Computed values

Formula; System; Method; Result
gaseous butylphosphonic acid (BuPO3H2); P atom (bonded to 3 O and C), isolated molecule; r2SCAN+rVV10; "d_min(P–O) 1.47 Å; largest bonded P–O distance 1.60 Å; r(P-C) 1.79 Å"
SiO₂(101) (α-cristobalite, single SiOH: 4.9 nm⁻²); "P atom (in a molecule with no bond to the surface; bonded to 3 O and C) of intact adsorbed BuPO3H2, coverage 0.61 per nm²"; r2SCAN+rVV10; "d_min(P–O) 1.49 Å; largest bonded P–O distance 1.58 Å; r(P-C) 1.79 Å; Δz above the uppermost heavy atom of the adsorbate-free surface 1.8 Å"